Calculations on Dy3MgThS7 (Cm) with DFT (PBEsol) yield a cell volume per atom of 21.6 Å3/atom. With Slack's formula on r2SCAN's elastic constants, we obtain for ScLaP2O2N4 (C2/c, No. 15) a κ_lat at 300 K from Slack's equation of 12.7 W m⁻¹ K⁻¹. Calculations on Sn2Gd2O7 (Fd-3m, No. 227) (temperature: 300) with Boltzmann equation in PET-OMat, on a structure that the potential relaxed and DFT didn't yield a relative coherence contribution to the lattice thermal conductivity at 300 K (BTE, machine-learned potential) of 16.66 %, a four-phonon scattering rate normalized to the total rate for heat-carrying phonons at 300 K (BTE with MLP force constants) of 11.5 %, a phonon MFP at 50% of cumulative κ_L at 300 K from the Boltzmann transport equation with an MLIP of 30.2 nm, a 300 K lattice thermal conductivity (LTC) along a from the Peierls–Boltzmann equation using a machine-learned potential of 3.04 W m⁻¹ K⁻¹, a MLIP-based phonon thermal conductivity in the b direction at 300 K from Boltzmann transport theory of 3.04 W m⁻¹ K⁻¹ and a κ_ph ∥ c (300 K, BTE, ML potential) of 3.04 W m⁻¹ K⁻¹. With hybrid DFT (HSE06), we obtain for ZnB2O4 (I-4, No. 82) a calculated band gap of 6.94 eV. With Boltzmann equation in r2SCAN, we obtain for CsIO3 (R3m, No. 160) (temperature: 300) a r²SCAN-calculated mean κ_ph at 300 K of 1.07 W m⁻¹ K⁻¹, a worst-direction phonon thermal conductivity k_ph at 300 K (Boltzmann transport, r2SCAN) of 1.02 W m⁻¹ K⁻¹, a κ_L anisotropy (max/min) at 300 K from the r²SCAN phonon BTE of 1.08, a ⟨Γ/ω⟩ (phonon BTE, r2SCAN, 300 K) of 5.80 % and a relative coherence contribution to the lattice thermal conductivity at 300 K (BTE, r2SCAN) of 10.00 %. Calculations on Au2ZnGeS4 (P-4, No. 81) with DFT (r2SCAN) yield a net spin moment of 0.00 μB/atom. Calculations on CdPd2Ti3O (Fd-3m, No. 227) with DFT (r2SCAN) yield a cell volume per atom of 14.7 Å3/atom. Calculations on CsGaSBr2 (C2/m) with hybrid DFT (HSE06) yield a calculated band gap of 4.33 eV. With HSE06+D3, we obtain for SiAsH (R3m) a calculated band gap of 2.33 eV. Calculations on GaCuGe2N4 (I-4, No. 82) with r2SCAN+rVV10 yield a net spin moment of 0.00 μB/atom. Calculations on α-ZrBa2F8 with r2SCAN+rVV10 yield a K_0 of 63 GPa. Calculations on TaSnInO6 (P4_2nm, No. 102) with DFT (r2SCAN) yield a cell volume per atom of 12.2 Å3/atom.